DFT results

1. monoclinic La₄SiPBr₂ (P2/m): r²SCAN+rVV10 mean La Bader volume 24.9 Å³, mean Si Bader volume 34.7 Å³, mean P Bader volume 31.9 Å³, mean Br Bader volume 34.3 Å³
2. orthorhombic Ca₄AgAl₃ (Pmm2): DFT-r2SCAN mean Ca Bader volume 16.7 Å³, mean Ag Bader volume 41.0 Å³, mean Al Bader volume 37.9 Å³
3. orthorhombic ZrPdSb (Pnma): DFT-r2SCAN mean Zr Bader volume 16.0 Å³, mean Pd Bader volume 19.5 Å³, mean Sb Bader volume 23.6 Å³
4. orthorhombic FeNi₂Rh₃ (Cmmm): DFT-r2SCAN mean Fe Bader volume 10.1 Å³, mean Ni Bader volume 10.6 Å³, mean Rh Bader volume 15.0 Å³
5. tetragonal Sr₂RhPtN (P4/mmm): DFT-r2SCAN mean Sr Bader volume 17.9 Å³, mean Rh Bader volume 23.2 Å³, mean Pt Bader volume 34.9 Å³, mean N Bader volume 12.6 Å³
6. Na2MnSe2S (C2/m): DFT-r2SCAN mean Na Bader volume 9.3 Å³, mean Mn Bader volume 10.2 Å³, mean Se Bader volume 32.9 Å³, mean S Bader volume 30.0 Å³
7. cubic Ti₄Pd₂N (Fd3̄m): DFT-r2SCAN mean Ti Bader volume 10.5 Å³, mean Pd Bader volume 22.4 Å³, mean N Bader volume 12.1 Å³
8. triclinic Sr₃MoO₆ (P1): DFT-r2SCAN mean Sr Bader volume 16.3 Å³, mean Mo Bader volume 8.4 Å³, mean O Bader volume 14.2 Å³
9. antiperovskite Fe₃RhN (Pm3̄m): DFT-r2SCAN mean Fe Bader volume 10.0 Å³, mean Rh Bader volume 18.0 Å³, mean N Bader volume 8.5 Å³
10. orthorhombic Sr₂BiSbSe₅ (Cmc2₁): r²SCAN+rVV10 mean Sr Bader volume 20.3 Å³, mean Bi Bader volume 23.9 Å³, mean Sb Bader volume 25.0 Å³, mean Se Bader volume 34.3 Å³
11. CoAlSi (F-43m): DFT-r2SCAN mean Co Bader volume 18.4 Å³, mean Al Bader volume 5.5 Å³, mean Si Bader volume 16.6 Å³
12. monoclinic MnScO₃ (P2₁/c): r²SCAN+U mean Mn Bader volume 7.9 Å³, mean Sc Bader volume 8.5 Å³, mean O Bader volume 12.1 Å³
13. monoclinic Ba₂Bi₂O₂Se₃ (C2/m): r²SCAN+rVV10 mean Ba Bader volume 25.8 Å³, mean Bi Bader volume 24.0 Å³, mean O Bader volume 15.5 Å³, mean Se Bader volume 35.4 Å³
14. Mg8InBi6 (R-3): r²SCAN+rVV10 mean Mg Bader volume 8.5 Å³, mean In Bader volume 26.4 Å³, mean Bi Bader volume 55.0 Å³
15. NbGa (Cmcm): DFT-r2SCAN mean Nb Bader volume 16.2 Å³, mean Ga Bader volume 16.7 Å³
16. Sr4Rh2Ag (Cm): DFT-r2SCAN mean Sr Bader volume 25.3 Å³, mean Rh Bader volume 39.7 Å³, mean Ag Bader volume 42.5 Å³
17. rhombohedral Y₃MgSc₃S₈ (R3̄m): DFT-r2SCAN mean Y Bader volume 14.7 Å³, mean Mg Bader volume 5.5 Å³, mean Sc Bader volume 10.8 Å³, mean S Bader volume 27.9 Å³
18. Na3MnSiO4(CO3) (P21/m): r²SCAN+U mean Na Bader volume 8.4 Å³, mean Mn Bader volume 8.6 Å³, mean Si Bader volume 2.8 Å³, mean C Bader volume 3.4 Å³, mean O Bader volume 15.7 Å³
19. monoclinic C₇H₁₁NO₇ (P2₁): r²SCAN+rVV10 mean C Bader volume 7.1 Å³, mean H Bader volume 3.8 Å³, mean O Bader volume 16.0 Å³, mean N Bader volume 12.2 Å³
20. monoclinic C₁₈H₆Ag₂N₁₄ (P2₁/c): r²SCAN+rVV10 mean Ag Bader volume 19.3 Å³, mean C Bader volume 9.3 Å³, mean N Bader volume 16.0 Å³, mean H Bader volume 5.9 Å³
21. monoclinic SnIr₂S₅ (P2/m): r²SCAN+rVV10 mean Sn Bader volume 18.4 Å³, mean Ir Bader volume 16.1 Å³, mean S Bader volume 20.9 Å³
22. tetragonal FeRuO₄ (I4₁md): r²SCAN+U mean Fe Bader volume 7.5 Å³, mean Ru Bader volume 9.8 Å³, mean O Bader volume 11.5 Å³
23. hexagonal La₃Mg₃Pt₂In (P6̄2m): DFT-r2SCAN mean La Bader volume 24.1 Å³, mean Mg Bader volume 8.7 Å³, mean Pt Bader volume 38.4 Å³, mean In Bader volume 48.0 Å³
24. rhombohedral Ba₄SrHf₅O₁₅ (R3̄m): DFT-r2SCAN mean Ba Bader volume 22.1 Å³, mean Sr Bader volume 17.5 Å³, mean Hf Bader volume 9.7 Å³, mean O Bader volume 13.8 Å³
25. tetragonal Cu₂MgSiS₄ (I4̄2m): DFT-r2SCAN mean Cu Bader volume 13.9 Å³, mean Mg Bader volume 6.4 Å³, mean Si Bader volume 6.0 Å³, mean S Bader volume 27.1 Å³
26. monoclinic Co₃Zn₂₂ (C2/m): DFT-r2SCAN mean Co Bader volume 12.7 Å³, mean Zn Bader volume 13.7 Å³
27. Rb3Cr(OH)6 (R-3c): r²SCAN+U mean Rb Bader volume 25.4 Å³, mean Cr Bader volume 7.9 Å³, mean O Bader volume 16.5 Å³, mean H Bader volume 3.3 Å³
28. tetragonal RuRhPt₆ (P4/mmm): DFT-r2SCAN mean Ru Bader volume 13.1 Å³, mean Rh Bader volume 13.6 Å³, mean Pt Bader volume 15.5 Å³
29. cubic CaScAl₄ (F4̄3m): DFT-r2SCAN mean Ca Bader volume 13.6 Å³, mean Sc Bader volume 13.9 Å³, mean Al Bader volume 22.3 Å³
30. trigonal K₃FeTe₂O₉ (P3̄m1): r²SCAN+U mean K Bader volume 15.1 Å³, mean Fe Bader volume 7.6 Å³, mean Te Bader volume 8.6 Å³, mean O Bader volume 12.6 Å³
31. monoclinic CaSbO₂I (P2₁/m): DFT-r2SCAN mean Ca Bader volume 13.2 Å³, mean Sb Bader volume 20.6 Å³, mean O Bader volume 15.3 Å³, mean I Bader volume 46.7 Å³
32. Cs2HgSn3S8 (P212121): r²SCAN+rVV10 mean Cs Bader volume 39.5 Å³, mean Hg Bader volume 24.7 Å³, mean Sn Bader volume 18.1 Å³, mean S Bader volume 32.8 Å³